Calculations on an O atom (bonded to 2 Ga and 1 Zn; 2.61 Å from the defect) at interstitial H (charge -1; as H on metal; nearest metals Zn at 1.8 Å, Zn at 2.0 Å, Ga at 2.0 Å, Ga at 2.8 Å and Zn at 3.1 Å) in amorphous InGaZnO4 (cooled at 3 K/ps) with LAK on r2SCAN geometries (remark: such values missed their lab check; a learned potential made the glass; usually not the lowest form at this charge) yield a ¹⁷O quadrupolar coupling constant C_Q of -5.46 MHz.